Simulation summary

Task: estimate the DFT-HSE06 result for substitutional Ca on the Zr site paired with a missing O atom in monoclinic zirconia (P2₁/c) (charge +1, spin 1/2, on the O site with 3 Zr at a mean 2.09 Å, about C1 symmetry, nucleus: O with 2 Zr at 1.98 to 2.08 Å and 1 Ca at 2.27 Å, 2.83 Å from the atom with the most spin) (remark: this charge is never the stable one).
Answer: oxygen-17 hyperfine interaction tensor eigenvalue closest to zero -0.27 MHz, ¹⁷O HFC principal value A_ii (second largest in magnitude) -0.53 MHz, largest-magnitude principal value of the ¹⁷O hyperfine tensor -16.7 MHz and core spin-polarisation contribution to A_iso(¹⁷O) 4.44 MHz

Task: estimate the DFT-HSE06 result for substitutional Sc on the Hf site paired with substitutional Ti on the Hf site in HZO (Pc) (polar orthorhombic phase, Hf and Zr in alternate (001) planes, charge 0, spin 1/2, about C1 symmetry, nucleus: O with 1 Hf at 2.02 Å, 1 Zr at 2.13 Å and 1 Sc at 2.16 Å, 2.71 Å from the atom with the most spin) (remark: a lower, rearranged state exists).
Answer: oxygen-17 hyperfine interaction tensor eigenvalue closest to zero -0.13 MHz, ¹⁷O HFC principal value A_ii (second largest in magnitude) -0.35 MHz, largest-magnitude principal value of the ¹⁷O hyperfine tensor -19.1 MHz and core spin-polarisation contribution to A_iso(¹⁷O) 5.13 MHz

Q: What does DFT-HSE06 give for substitutional Os on the Si site in alpha-quartz silica (charge +2, spin 1, about C2 symmetry, nucleus: O with 2 Si at 1.58 to 1.62 Å, 3.95 Å from the atom with the most spin, mean of 2 alike) (remark: the ground state is unsure)?
A: The oxygen-17 hyperfine interaction tensor eigenvalue closest to zero is 0.23 MHz, the ¹⁷O HFC principal value A_ii (second largest in magnitude) is 0.36 MHz, the largest-magnitude principal value of the ¹⁷O hyperfine tensor is -1.53 MHz and the core spin-polarisation contribution to A_iso(¹⁷O) is 0.41 MHz.

Task: estimate the DFT-HSE06 result for substitutional C on the O site paired with substitutional Zn on the Al site in alpha-alumina (R3̄c) (charge +2, spin 1/2, about C1 symmetry, nucleus: O with 1 C at 1.41 Å and 2 Al at 1.88 to 1.98 Å, 1.41 Å from the atom with the most spin).
Answer: oxygen-17 hyperfine interaction tensor eigenvalue closest to zero 4.54 MHz, ¹⁷O HFC principal value A_ii (second largest in magnitude) 5.94 MHz, largest-magnitude principal value of the ¹⁷O hyperfine tensor -41.3 MHz and core spin-polarisation contribution to A_iso(¹⁷O) 10.9 MHz

Q: What does DFT-HSE06 give for substitutional Na on the Mg site paired with a missing Mg atom in magnesium oxide (Fm3̄m) (charge +1, spin 2, about C2v symmetry, nucleus: O with 5 Mg at 2.06 to 2.09 Å, 3.04 Å from the atom with the most spin, mean of 2 alike)?
A: The oxygen-17 hyperfine interaction tensor eigenvalue closest to zero is -0.03 MHz, the ¹⁷O HFC principal value A_ii (second largest in magnitude) is 0.25 MHz, the largest-magnitude principal value of the ¹⁷O hyperfine tensor is -16.4 MHz and the core spin-polarisation contribution to A_iso(¹⁷O) is 6.43 MHz.

Task: estimate the DFT-HSE06 result for substitutional Ca on the Hf site paired with substitutional S on the O site in monoclinic hafnium oxide (charge -1, spin 1/2, on the O site with 3 Hf at a mean 2.08 Å, about C1 symmetry, nucleus: O with 3 Hf at 2.08 to 2.15 Å, 2.57 Å from the atom with the most spin) (remark: this charge is never the stable one).
Answer: oxygen-17 hyperfine interaction tensor eigenvalue closest to zero -2.31 MHz, ¹⁷O HFC principal value A_ii (second largest in magnitude) -2.58 MHz, largest-magnitude principal value of the ¹⁷O hyperfine tensor -17.2 MHz and core spin-polarisation contribution to A_iso(¹⁷O) 3.82 MHz

Q: What does DFT-HSE06 give for substitutional F on the O site paired with substitutional P on the Si site in hafnium silicate (I4₁/amd) (charge -1, spin 1/2, about C1 symmetry, nucleus: O with 1 Si at 1.66 Å and 2 Hf at 2.07 to 2.28 Å, 2.87 Å from the atom with the most spin) (remark: this charge is never the stable one)?
A: The oxygen-17 hyperfine interaction tensor eigenvalue closest to zero is -10.8 MHz, the ¹⁷O HFC principal value A_ii (second largest in magnitude) is -11.0 MHz, the largest-magnitude principal value of the ¹⁷O hyperfine tensor is -16.6 MHz and the core spin-polarisation contribution to A_iso(¹⁷O) is 1.17 MHz.

Task: estimate the DFT-HSE06 result for substitutional F on the O site paired with substitutional Hf on the Y site in cubic yttrium oxide (charge -1, spin 1/2, on the Y site with 6 O at a mean 2.28 Å, about C1 symmetry, nucleus: O with 4 Y at 2.22 to 2.30 Å, 4.07 Å from the atom with the most spin).
Answer: oxygen-17 hyperfine interaction tensor eigenvalue closest to zero -13.2 MHz, ¹⁷O HFC principal value A_ii (second largest in magnitude) -13.8 MHz, largest-magnitude principal value of the ¹⁷O hyperfine tensor -24.9 MHz and core spin-polarisation contribution to A_iso(¹⁷O) 2.36 MHz